{"compound": "monoclinic GaNaS3", "space_group": "P21", "method": "r2SCAN shifted to the HSE06 gap", "refractive index in the long-wavelength limit": 2.14, "high-frequency dielectric constant ε_∞": 4.59, "optical constant n at 589 nm": 2.24, "Δn(λ → ∞)": 0.194, "birefringence at 589 nm": 0.235, "Abbe number V_d": 15}